Simulation summary

Crystal & Space group & Theory & Specific heat at constant volume at 298 K [J/(g K)] \\
\hline
Ca(OH)Cl & P6₃mc, No. 186 & DFT (r2SCAN) & 0.806 \\
CuMgCoF6 & C2/c & r2SCAN+U & 0.723 \\
wülfingite (Zn(OH)₂) & - & DFT (r2SCAN) & 0.690 \\
FeV(PO₄)₂F₂ & P1̄, No. 2 & r2SCAN+U & 0.702 \\
CaLa₂PdO₆ & P2₁/c, No. 14 & DFT (r2SCAN) & 0.388 \\
Ca₃TeSe₂ & P3̄m1, No. 164 & r2SCAN+rVV10 & 0.353 \\
SO₃ & P2₁/c, No. 14 & r2SCAN+rVV10 & 0.769 \\
MnSc2Se4 & C2/m & DFT (r2SCAN) & 0.359 \\
Ba3V4O13 & C2/c & DFT (r2SCAN) & 0.455 \\
YAgOTe & P4/nmm, No. 129 & DFT (r2SCAN) & 0.267 \\
AgCuGa₂Se₄ & I4̄, No. 82 & DFT (r2SCAN) & 0.303 \\
BaSe₂S & P4̄2₁m, No. 113 & r2SCAN+rVV10 & 0.289 \\
ThNI & P4/nmm, No. 129 & r2SCAN+rVV10 & 0.175 \\
Ag₂MnF₆ & P3̄, No. 147 & r2SCAN+U & 0.498 \\
Ag3PtF7 & Cm & DFT (r2SCAN) & 0.368 \\
BiMnSe₂I & C2/m, No. 12 & r2SCAN+rVV10 & 0.221 \\
InGa3N4 & P-43m & DFT (r2SCAN) & 0.380 \\
SrMn₂(P₂O₇)₂ & P1̄, No. 2 & r2SCAN+U & 0.619 \\
BaGeSiS₄ & P2₁/m, No. 11 & r2SCAN+rVV10 & 0.420 \\
ordered AgGa₀.₅Al₀.₅Se₂ & I4̄, No. 82 & r2SCAN+rVV10 & 0.298 \\
Cs₃MnI₅ & I4/mcm, No. 140 & r2SCAN+U+rVV10 & 0.204 \\
AsSeI & P21/c & r2SCAN+rVV10 & 0.257 \\
K₂HgCl₄·H₂O & Pbam, No. 55 & DFT (r2SCAN) & 0.470 \\
CdGa4As4S & R3m & DFT (r2SCAN) & 0.320 \\